Computed values

According to r2SCAN, the Si_Ga–Si_Ga center in zinc blende GaP [#216] (charge 0, Cs symmetry, local vibrational mode: the 5th highest of 6, mostly of atoms other than the defect's Si and Si, in a phonon gap) (remark: the structure may be metastable in r2SCAN) has a mode KE fraction on one P (2.58 Å from defect Si) of 0.67.
At the binary-encounter-Bethe (BEB) theory on G0W0 levels//ωB97X-D3(BJ) level, gaseous SnH2(NH3) (name: amminedihydridotin) (remark: not checked against measurements) shows a Maxwellian electron-impact ionization rate coefficient at T_e = 2 eV of 1.1e-15 m³/s, a Maxwellian electron-impact ionization rate coefficient at T_e = 3 eV of 5.9e-15 m³/s, a Maxwellian electron-impact ionization rate coefficient at T_e = 5 eV of 2.6e-14 m³/s and a Maxwellian electron-impact ionization rate coefficient at T_e = 10 eV of 9.5e-14 m³/s.
At the r²SCAN on HSE06 geometries level, the Mg_Hf–W_Hf center in monoclinic HfO2 [#14] (charge -1, spin 1/2, about C1 symmetry, nucleus: W with 7 O at 1.86 to 2.22 Å, part of the defect and with the most spin) (remark: transition-metal guests' couplings missed their lab check; the orbital term is left out, and may be large; the isotropic part lacks core polarization; in a test radical the isotropic part was over 25% off the all-electron value) shows a b(¹⁸³W) (hyperfine tensor with A∥ = a + 2b) of -29.3 MHz.
At the r²SCAN+rVV10 level, H2O2 over fluorinated rutile SnO2(110) bearing F at 4.7 nm⁻² in terminal and 4.7 nm⁻² in bridging sites (coverage 0.78 per nm², intact) (remark: not checked against measurements; the gap nearly closes, so it's sensitive to the cell and method; depends on the slab's thickness) shows an adsorption energy E_ads (negative = exothermic) of -0.66 eV.
At the RPBE on r²SCAN+rVV10 geometries level, a (001)-oriented polar orthorhombic Hf0.5Zr0.5O2 film (space group Pca2_1) between two short-circuited RuAl(110) electrodes (8 cation planes thick, ordered alloy, CsCl-type RuAl strained to fit the film, abrupt single-domain model, polarization counted from cubic fluorite, with 1/2 O removed and 1/2 F added for each outermost cation at its top interface, polarized away from the top interface) (remark: not checked against measurements) shows a top-contact Schottky barrier for electrons minus that of the stoichiometric contact of -0.10 eV.
At the r²SCAN ΔSCF on r²SCAN+rVV10 geometries level, a surface Ta atom (bonded to 5 N, and to C of the adsorbate; 0.6 Å below the adsorbate-free surface's top heavy atom; one of 2 alike) beside reacted CF (split into C (on N and Ta) and F (on Ta)) on distorted form of the adsorbate-free c-TaN(100) surface (coverage 0.65 per nm²) (remark: its lab check passed, but had no case like this; the thin slab distorts; the surface is metastable, as it has a lower form; the slab is probably too thin, so it may be 0.4 eV off; other products may be lower) shows a Ta 4f7/2 CLS relative to the substrate component of 0.02 eV, an initial-state term of ΔE_B(Ta 4f7/2) relative to the substrate line of -0.15 eV and a Ta 4f7/2 final-state shift vs. the substrate line of 0.17 eV.
At the r2SCAN level, the Ga_Al–H_i center in wurtzite AlN (charge -1, Cs symmetry, local vibrational mode: the highest of 3) shows a mode kinetic energy fraction on the defect H of 0.97 and a tilt of the defect H atom's oscillation direction away from the c-axis of 89 degrees.
According to r2SCAN, the Mg_Si–H_i center in β-Si3N4 (net spin 1 μB at charge 0 and 0 μB at charge -1, in a metastable form at charge 0) (remark: depends on the cell's size; this method missed its lab check) has an acceptor ionization energy (−1/0) of 0.23 eV and an acceptor level (−1/0) below E_c of 4.76 eV.
According to PBEsol on HSE06 geometries, the Ga_As–Zn_Ga center in zinc blende GaAs [#216] (charge 0, spin 1/2, about Cs symmetry, nucleus: Ga with 3 As at 2.42 to 2.47 Å and 1 Ga at 2.50 Å, 2.5 Å from the atom with the most spin, mean of 2 alike) (remark: probably depends on the cell's size) has a local spin population from Voronoi analysis of 0.092 electrons.
According to PBEsol on r²SCAN+rVV10 geometries, a slab model of the monoclinic ZrO2 (111) surface (P21/c, free-standing, 6 cation layers) (bare, doped with 2 N for O and 1 O vacancy per 49 Å² cell, dopants in the second cation layer) (remark: not checked against measurements; includes a lasting rearrangement of the host; includes a move of the O vacancy to the surface) has a reaction energy for N doping by NH3 with H2O given off of 2.538 eV per N and a change in vacuum-level offset upon doping (face nearer the dopants minus far face) of -0.62 eV.
At the RPBE ΔSCF on r²SCAN+rVV10 geometries level, a C atom (in C3NiO3; bonded to O and Ni) of the adsorbed product of the step Ni(CO)4 → Ni(CO)3* + CO* on clean W(110) (coverage 0.88 per nm²) (remark: its lab check passed, but had no case like this; the product may have lower forms) shows a BE(C 1s) relative to the Fermi edge with single-line experimental calibration of 285.80 eV.
At the r²SCAN+rVV10 level, acetic acid adsorbed on bare Re(0001) (coverage 0.95 per nm², intact) (remark: this method missed its lab check; at best metastable, as a reacted form is lower in r2SCAN+rVV10) shows an adsorption energy E_ads (negative = exothermic) of -1.11 eV.